the reactant complex of the gas-phase ligand exchange WO2Cl2 + BH3 → WH(O)2Cl + BH2Cl (singlet) was studied in ωB97X-D3(BJ), where its separation of the boron and chlorine atoms between which the reaction forms a bond equals 3.68 Å and its Mayer bond order of the B–Cl bond formed in the reaction equals 0.00.

Within ωB97X-D3(BJ), gaseous BCl2Br⁻ (doublet, anion of: bromodichloroborane) is found to have a center–ligand internuclear distance R(B–Cl) of 1.840 Å, a d(B–Br) of 2.025 Å, a Br–B–Cl interatomic angle of 112 degrees and an angle between two B–Cl bonds of 113 degrees.

an intermediate in the gas-phase exchange of ligands between MoCl5 and BH3 to give MoHCl4 and BH2Cl (doublet, with both the old and the new bonds) was studied in ωB97X-D3(BJ), where its separation of the boron and chlorine atoms between which the reaction forms a bond equals 1.86 Å and its Mayer bond order of the B–Cl bond formed in the reaction equals 0.84.

Within ωB97X-D3(BJ), gaseous BClI (name: chloroiodoboron) is found to have a d(B–Cl) of 1.714 Å, a d(B–I) of 2.094 Å and a Cl–B–I interatomic angle of 126 degrees.

Within ωB97X-D3(BJ), the transition state for gas-phase ligand exchange between VOCl3 and BH3 to give VH(O)Cl2 and BH2Cl (step 1 of 2 on the singlet surface) is found to have a separation of the boron and chlorine atoms between which the reaction forms a bond of 1.99 Å and a Mayer bond order of the B–Cl bond formed in the reaction of 0.63.

a reaction intermediate (MoOF4 + BCl3 → Mo(BCl2O)ClF4, addition, gas phase) (2S+1 = 1, both reactant-side and product-side bonds present) was studied in ωB97X-D3(BJ), where its r_B–Cl (bond cleaved in the reaction) equals 2.00 Å, its MBO of the B–Cl bond that breaks in the reaction equals 0.68, its separation of the molybdenum and chlorine atoms between which the reaction forms a bond equals 2.50 Å, its Mayer bond order of the Mo–Cl bond formed in the reaction equals 0.73, its separation of the boron and oxygen atoms between which the reaction forms a bond equals 1.51 Å and its Mayer bond order of the B–O bond formed in the reaction equals 0.78.

Within ωB97X-D3(BJ), BCl3 + SiH3 → BCl2 + SiH3Cl (abstraction, gas phase) is found to have a length of the reacting B–Cl bond in the first reactant of 1.74 Å, a Mayer bond order of the first reactant's reacting boron–chlorine bond of 1.33 and a Hirshfeld partial charge on the B atom of the first reactant of 0.16 e.

Within ωB97X-D3(BJ), an intermediate in the gas-phase exchange of ligands between AlCl3 and BH3 to give AlHCl2 and BH2Cl (2S+1 = 1, both reactant-side and product-side bonds present) is found to have a separation of the boron and chlorine atoms between which the reaction forms a bond of 2.02 Å and a Mayer bond order of the B–Cl bond formed in the reaction of 0.63.

Within ωB97X-D3(BJ), the transition state for the abstraction channel leading to BCl2 + CH3Cl in the gas-phase reaction of BCl3 with CH3 (along the doublet reaction coordinate) is found to have a length of the B-Cl bond being cleaved of 1.83 Å, a breaking-bond B-Cl MBO of 0.99, a C-Cl distance (forming bond) of 1.88 Å and a Mayer bond order of the developing carbon–chlorine bond of 0.74.

the product complex of the gas-phase ligand exchange InCl3 + BH3 → InHCl2 + BH2Cl (singlet) was studied in ωB97X-D3(BJ), where its separation of the boron and chlorine atoms between which the reaction forms a bond equals 1.96 Å and its Mayer bond order of the B–Cl bond formed in the reaction equals 0.79.

Within PBE0-D3(BJ), gaseous BCl3(PMe3) is found to have a B-Cl bond distance, center to ligand of 1.838 Å, a B-P bond distance, center to ligand of 1.958 Å, an intrinsic atomic orbital partial charge on the central boron of -0.10 e and a q(B) of the central atom from Bader analysis of 1.78 e.

the TS of the addition reaction MoOF4(g) + BCl3(g) → Mo(BCl2O)ClF4(g) (step 1 of 2 on the singlet surface) was studied in ωB97X-D3(BJ), where its r_B–Cl (bond cleaved in the reaction) equals 1.83 Å, its MBO of the B–Cl bond that breaks in the reaction equals 0.99, its separation of the molybdenum and chlorine atoms between which the reaction forms a bond equals 2.75 Å, its Mayer bond order of the Mo–Cl bond formed in the reaction equals 0.44, its separation of the boron and oxygen atoms between which the reaction forms a bond equals 2.00 Å and its Mayer bond order of the B–O bond formed in the reaction equals 0.30.